Sc3Mn2Pd (P4/mmm) by BLYP (remark: doubtful) => formation energy per atom -0.33 eV atom⁻¹